Simulation summary

α-quartz O2Si (space group P3_221), hafnium–vacancy complex (HfSi–VO), charge -1, spin 1/2, about C1 symmetry, nucleus: Si with 4 O at 1.58 to 1.63 Å, 3.23 Å from the atom with the most spin
functional: PBEsol on HSE06 geometries
remark: a lower, rearranged state exists
atomic spin population (Voronoi partitioning): 0.011 electrons

AlCl3 adsorbed on fluorinated anatase TiO2(001), with 4.7 terminal F per nm², intact molecule, surface coverage 0.78 nm^-2
functional: rev-vdW-DF2//r2SCAN+rVV10
remark: not checked against measurements; the real surface's reconstruction is left out
E(adsorbate/surface) − E(surface) − ½E(Al2Cl6): -0.79 eV